A (100) slab of ScNi2Si2 (space group No. 139) (7.6-Å-thick slab) was studied in DFT-PBE, where its surface energy equals 1.88 J/m². Within MACE-MPA-0+D3(BJ) (machine-learned potential), a (100) slab of Hg4ZnTe5 (space group No. 119) (9.3-Å-thick slab) is found to have a surface energy of 0.28 J/m². Within vdW-DF, a (11-20) slab of HfZrCN (space group No. 160) (8.2-Å-thick slab) (remark: doubtful: it includes the strain energy of another functional's geometry) is found to have a surface energy of 3.07 J/m². Within DFT-r2SCAN, a (100) slab of RuCoGeSi (space group No. 4) (4.6-Å-thick slab) (remark: doubtful: it includes the strain energy of another functional's geometry) is found to have a surface energy of 1.74 J/m². A (11-20) slab of Cd3SeTe2 (space group No. 156) (4.6-Å-thick slab) was studied in MACE-MPA-0 (machine-learned potential), where its surface energy equals 0.15 J/m². The (001) surface of rock-salt CsCl (space group Fm-3m) (10.6 Å film) was studied in PW91 (remark: doubtful: it includes the strain energy of another functional's geometry), where its surface energy equals 0.09 J/m². A (100) slab of GaPSe4 (space group No. 82) (9.0-Å-thick slab) was studied in DFT-PBE, where its surface energy equals 0.26 J/m². Within DFT-PBEsol, the (11-20) surface of In4AlP5 (space group R3m) (8.2 Å film) is found to have a surface energy of 0.69 J/m². Within r2SCAN+D4, a (001) slab of AgP2 (space group No. 14) (10.9-Å-thick slab) (remark: doubtful: it includes the strain energy of another functional's geometry) is found to have a surface energy of 1.23 J/m². The (110) surface of Li2PtSb (space group F-43m) (4.5 Å film) was studied in DFT-PBE, where its surface energy equals 0.55 J/m². A (001) slab of MnP-type PdSi (12.1-Å-thick slab) was studied in DFT (LDA), where its surface energy equals 1.92 J/m². A (100) slab of LaRh2As2 (space group No. 129) (4.3-Å-thick slab) was studied in DFT-r2SCAN (remark: doubtful: it includes the strain energy of another functional's geometry), where its surface energy equals 1.06 J/m². A (11-20) slab of ferroelectric LiNbO3 (space group No. 161) (7.7-Å-thick slab) was studied in MACE-MPA-0+D3(BJ) (machine-learned potential), where its surface energy equals 1.33 J/m². Within SevenNet-0 (machine-learned potential), a (110) slab of Ir (4.1-Å-thick slab) is found to have a surface energy of 2.62 J/m². Within MACE-MPA-0 (machine-learned potential), a (11-20) slab of MgCdZnO3 (space group No. 156) (10.1-Å-thick slab) is found to have a surface energy of 0.81 J/m². Within MACE-MPA-0 (machine-learned potential), the (001) surface of MnP-type IrSi (space group Pnma) (12.5 Å film) is found to have a surface energy of 2.11 J/m². The (010) surface of ZrTiSi2 (space group Pmn21) (6.8 Å film) was studied in DFT-r2SCAN, where its surface energy equals 2.50 J/m². Within SevenNet-0 (machine-learned potential), a (110) slab of fluorite-type CoSi2 (7.5-Å-thick slab) is found to have a surface energy of 1.01 J/m². A (100) slab of HfTiO4 (space group No. 113) (9.3-Å-thick slab) was studied in DFT (LDA), where its surface energy equals 1.30 J/m². A (101) slab of SrCu2As2 (space group No. 139) (7.7-Å-thick slab) was studied in RPBE (remark: doubtful: it includes the strain energy of another functional's geometry), where its surface energy equals 0.56 J/m². The (110) surface of gamma-TiAl (space group P4/mmm) (10.0 Å film) was studied in DFT (LDA) (remark: doubtful: it includes the strain energy of another functional's geometry), where its surface energy equals 1.92 J/m². Within DFT-PBE, a (100) slab of LaBiAl2O6 (space group No. 121) (8.1-Å-thick slab) is found to have a surface energy of 1.08 J/m². A (110) slab of Heusler FeCo2In (8.3-Å-thick slab) was studied in DFT-PBE (remark: doubtful: it includes the strain energy of another functional's geometry), where its surface energy equals 1.83 J/m². A (110) slab of thortveitite-type In2Ge2O7 (15.9-Å-thick slab) was studied in DFT-PBE, where its surface energy equals 0.77 J/m².